Calculated properties

According to transition-state theory with Eckart tunneling on ωB97M-V//ωB97X-D3(BJ), the gas-phase ligand exchange InF3 + SiCl4 → InClF2 + SiCl3F (remark: not checked against measurements; part of the path wasn't followed, so the barrier may be higher; overstated, as the saddle lies below the reactants) has a high-pressure-limit log₁₀(reaction efficiency per collision) at 100 °C of -1.4, a high-pressure-limit log₁₀(reaction efficiency per collision) at 200 °C of -2.1, a high-pressure-limit log₁₀(reaction efficiency per collision) at 300 °C of -2.6 and a high-pressure-limit log₁₀(reaction efficiency per collision) at 400 °C of -2.9.